{"formula": "RuTi", "sg": "Pm-3m", "case": "Fe migration by the vacancy mechanism, on Ru's site, paired with a vacancy of Ru", "xc": "PBEsol on r2SCAN geometries", "remark": "the same calculation in r2SCAN missed its lab check; an upper bound", "extrinsic diffusion activation energy (fixed vacancy concentration) [eV]": 4.14}
{"formula": "Ti2AlC", "sg": "P6_3/mmc", "case": "Cd diffusion by exchange with a vacancy, on the Al sublattice, in a pair with one Al vacancy", "xc": "optB86b-vdW on r2SCAN geometries", "remark": "the same calculation in r2SCAN missed its lab check", "extrinsic diffusion activation energy (fixed vacancy concentration) [eV]": 0.68}
{"formula": "Mo3Al", "sg": "Pm-3n", "case": "Si diffusion by exchange with a vacancy, begun from Si on an Mo site and an Mo vacancy, lowest pair configuration with Si relocated to an Al site", "xc": "RPBE on r2SCAN geometries", "remark": "the same calculation in r2SCAN missed its lab check; an upper bound", "extrinsic diffusion activation energy (fixed vacancy concentration) [eV]": 1.46}
{"formula": "Ru2Al3", "sg": "I4/mmm", "case": "In diffusion by exchange with a vacancy, on the Al sublattice, in a pair with one Al vacancy", "xc": "r2SCAN meta-GGA", "remark": "this method missed its lab check; an upper bound", "extrinsic diffusion activation energy (fixed vacancy concentration) [eV]": 1.20}
{"formula": "TaB2", "sg": "P6/mmm", "case": "Re diffusion by exchange with a vacancy, on the Ta sublattice, in a pair with one Ta vacancy", "xc": "PBEsol on r2SCAN geometries", "remark": "the same calculation in r2SCAN missed its lab check", "extrinsic diffusion activation energy (fixed vacancy concentration) [eV]": 5.16}
{"formula": "Ta2C", "sg": "P-3m1", "case": "Ca diffusion by exchange with a vacancy, on the Ta sublattice, in a pair with one Ta vacancy", "xc": "optB86b-vdW on r2SCAN geometries", "remark": "the same calculation in r2SCAN missed its lab check", "extrinsic diffusion activation energy (fixed vacancy concentration) [eV]": 2.69}
{"formula": "NbN", "sg": "P-6m2", "case": "Sn migration by the vacancy mechanism, on Nb's site, paired with a vacancy of Nb", "xc": "optB86b-vdW on r2SCAN geometries", "remark": "the same calculation in r2SCAN missed its lab check", "extrinsic diffusion activation energy (fixed vacancy concentration) [eV]": 2.84}
{"formula": "MoN", "sg": "Pnma", "case": "Sn diffusion by exchange with a vacancy, Mo-site substitution plus Mo vacancy, b < c < a cell convention", "xc": "RPBE on r2SCAN geometries", "remark": "the same calculation in r2SCAN missed its lab check; the perfect host can distort, which makes this less sure; a structure wasn't relaxed in its final electronic state", "extrinsic diffusion activation energy (fixed vacancy concentration) [eV]": 1.77}
{"formula": "AuAl2", "sg": "Fm-3m", "case": "Be diffusion by exchange with a vacancy, on the Al sublattice, in a pair with one Al vacancy", "xc": "r2SCAN meta-GGA", "remark": "this method missed its lab check", "extrinsic diffusion activation energy (fixed vacancy concentration) [eV]": 1.11}
{"formula": "TiSi", "sg": "Pnma", "case": "K diffusion by exchange with a vacancy, Si-site substitution plus Si vacancy, b < c < a cell convention", "xc": "optB86b-vdW on r2SCAN geometries", "remark": "the same calculation in r2SCAN missed its lab check; an upper bound", "extrinsic diffusion activation energy (fixed vacancy concentration) [eV]": 0.72}
{"formula": "RhAl", "sg": "Pm-3m", "case": "Sb diffusion by exchange with a vacancy, begun from Sb on an Rh site and an Rh vacancy, lowest pair configuration with Sb relocated to an Al site", "xc": "RPBE on r2SCAN geometries", "remark": "the same calculation in r2SCAN missed its lab check; may not be converged with the cell's size; an upper bound", "extrinsic diffusion activation energy (fixed vacancy concentration) [eV]": 2.75}
{"formula": "Nb2N", "sg": "P-31m", "case": "Sc diffusion by exchange with a vacancy, on the Nb sublattice, in a pair with one Nb vacancy", "xc": "RPBE on r2SCAN geometries", "remark": "the same calculation in r2SCAN missed its lab check", "extrinsic diffusion activation energy (fixed vacancy concentration) [eV]": 3.04}
{"formula": "WSi2", "sg": "I4/mmm", "case": "Bi diffusion by exchange with a vacancy, on the Si sublattice, in a pair with one Si vacancy", "xc": "optB86b-vdW on r2SCAN geometries", "remark": "the same calculation in r2SCAN missed its lab check; may not be converged with the cell's size", "extrinsic diffusion activation energy (fixed vacancy concentration) [eV]": -0.15}
{"formula": "VN", "sg": "P-6m2", "case": "Bi diffusion by exchange with a vacancy, on the V sublattice, in a pair with one V vacancy", "xc": "r2SCAN meta-GGA", "remark": "this method missed its lab check; a structure wasn't relaxed in its final electronic state", "extrinsic diffusion activation energy (fixed vacancy concentration) [eV]": 1.87}
{"formula": "IrO2", "sg": "P42/mnm", "case": "Re migration by the vacancy mechanism, on Ir's site, paired with a vacancy of Ir", "xc": "PBEsol on r2SCAN geometries", "remark": "the same calculation in r2SCAN missed its lab check; a lower path may be missing", "extrinsic diffusion activation energy (fixed vacancy concentration) [eV]": 3.92}
{"formula": "RuSi", "sg": "Pm-3m", "case": "Na diffusion by exchange with a vacancy, on the Ru sublattice, in a pair with one Ru vacancy", "xc": "RPBE on r2SCAN geometries", "remark": "the same calculation in r2SCAN missed its lab check; an upper bound; sensitive to the numerical settings", "extrinsic diffusion activation energy (fixed vacancy concentration) [eV]": 3.11}